Computed values

When Fd-3m ScNi2(111) on Fd-3m PrPt2(111) is calculated with r2SCAN+rVV10, the ideal work of separation (W<sub>sep</sub>) is 3.61 J/m², the shortest nearest-neighbour distance across the interface is 2.67 angstrom and the contact potential difference (CPD) is -0.265 eV.
We ran r2SCAN+rVV10 with HSE06 band edges on Ti<sub>2</sub>CCl<sub>2</sub>/GaSe monolayer (remark: this method failed a lab check: a barrier's change between two contacts, against spectra) and found that its Schottky barrier Φ<sub>n</sub> is 1.35 eV and its Schottky barrier Φ<sub>p</sub> is 1.64 eV.
When the Pt(111)/Sr-terminated SrHfO<sub>3</sub>(101) (orthorhombic perovskite structure) interface is calculated with r2SCAN+rVV10, the interfacial separation is 2.48 angstrom.
When a CoSb/a-HfSiO<sub>4</sub> gate stack is calculated with r2SCAN with HSE06 band edges (remark: a learned potential made the glass; doubtful), the Schottky barrier Φ<sub>p</sub> is 4.11 eV.
We ran r2SCAN+rVV10 on In(110)/Mg<sub>3</sub>NF<sub>3</sub>(100), coincidence cell 2 (remark: this method failed a lab check: work of separation) and found that its ideal work of separation (W<sub>sep</sub>) is 0.516 J/m².
When TaGe<sub>2</sub>(10-11)/Nb<sub>2</sub>O<sub>5</sub>(100) is calculated with r2SCAN+rVV10, the shortest nearest-neighbour distance across the interface is 1.88 angstrom and the interface dipole barrier is -0.262 eV.
When an ErAuSn(110)/GaP(110) stack is calculated with r2SCAN+rVV10 with HSE06 band edges (remark: 4f levels left out), the VBM of ErAuSn relative to GaP is 0.847 eV and the CBM of ErAuSn relative to GaP is -1.34 eV.
When monolayer PtSSe stacked on monolayer Mo<sub>x</sub>W<sub>1−x</sub>S<sub>2</sub> (x = 0.5) is calculated with r2SCAN+rVV10 with HSE06 band edges (remark: this method failed a lab check: barrier for holes), the VBM of Mo<sub>0.5</sub>W<sub>0.5</sub>S<sub>2</sub> relative to PtSSe is -0.0188 eV.